Simulation summary

## B2 NiAl [Pm-3m]
r2SCAN meta-GGA results
total magnetic moment per atom: 0.00 μ_B/atom